Computed values

crystal	space group	system	functional	result
CoInSn	P4/nbm	2 + 2 superlattice	HISS	N(E) within ~0.4 eV of EF 0.334 states/eV per atom
orthorhombic CrMnWReTa4	Pmm2, #25	3 + 3 superlattice	HISS+SOC	N(E) within ~0.4 eV of EF 0.383 states/eV per atom
orthorhombic Ag-Cu compound AgCu2	Cmcm, #63	-	DFT (r2SCAN)	N(E) within ~0.4 eV of EF 0.287 states/eV per atom
tetragonal Mo-Cr-Al-Ga compound MoCr5AlGa	P-4m2, #115	2 + 2 superlattice	DFT (r2SCAN)	N(E) within ~0.4 eV of EF 0.635 states/eV per atom
tetragonal Fe2RbSe2 (iron rubidium selenide)	I4/mmm, #139	-	DFT (r2SCAN)	N(E) within ~0.4 eV of EF 0.626 states/eV per atom; spin polarization ratio near the Fermi energy -45.66 %; largest atomic spin magnetic moment 3.092 Bohr magnetons
orthorhombic W-Pt-Rh-Co compound WPtRhCo	Ama2, #40	1 + 1 superlattice	DFT (r2SCAN)	N(E) within ~0.4 eV of EF 0.657 states/eV per atom; spin polarization ratio near the Fermi energy -1.42 %; largest atomic spin magnetic moment 1.562 Bohr magnetons
monoclinic Hf-Ti-Cu compound HfTiCu3	P21/m, #11	2 + 2 superlattice	DFT (r2SCAN)	N(E) within ~0.4 eV of EF 0.412 states/eV per atom; spin polarization ratio near the Fermi energy 5.57 %; largest atomic spin magnetic moment 0.408 Bohr magnetons
hexagonal BaZrAs2 (barium zirconium arsenide)	P63/mmc, #194	-	DFT (r2SCAN)	N(E) within ~0.4 eV of EF 0.174 states/eV per atom
tetragonal Sr2Ag4ZnGe3 (strontium silver zinc germanide)	P-4m2, #115	-	DFT (r2SCAN)	N(E) within ~0.4 eV of EF 0.417 states/eV per atom
hexagonal CrP (chromium phosphide)	P63/mmc, #194	-	r2SCAN-L	N(E) within ~0.4 eV of EF 0.615 states/eV per atom
cubic Sc-Ag-Cu-In compound ScAgCuIn	F-43m, #216	-	DFT-PBEsol	N(E) within ~0.4 eV of EF 0.386 states/eV per atom; G_Hill 36.39 GPa; modulus of elasticity (Hill average) 97.87 GPa; C11 124.2 GPa; C12 95.38 GPa; C44 66.48 GPa
CoIr2PdSi4	Pm	-	DFT-PBEsol	N(E) within ~0.4 eV of EF 0.299 states/eV per atom
trigonal Hf-Ni-Cu-Al compound Hf2NiCu3Al2	P3m1, #156	-	SCAN	N(E) within ~0.4 eV of EF 0.397 states/eV per atom
orthorhombic NbPtGe (niobium platinum germanide)	Pnma, #62	-	MS-PBEl	N(E) within ~0.4 eV of EF 0.568 states/eV per atom
tetragonal Mn-Pd-Pt-Ni compound MnPd2Pt2Ni3	I4mm, #107	1 + 1 superlattice	vdW-DF2	N(E) within ~0.4 eV of EF 1.347 states/eV per atom; spin polarization ratio near the Fermi energy -9.69 %; largest atomic spin magnetic moment 3.368 Bohr magnetons
monoclinic Ti-Ir-Rh compound TiIrRh	P2/c, #13	2 + 2 superlattice	DFT-PBEsol	N(E) within ~0.4 eV of EF 0.688 states/eV per atom; G_Hill 134.7 GPa; modulus of elasticity (Hill average) 345.4 GPa; Poisson's ratio (Voigt–Reuss–Hill average) 0.282; longitudinal sound velocity vl (polycrystalline) 5.752 km s⁻¹; polycrystalline transverse sound velocity 3.171 km s⁻¹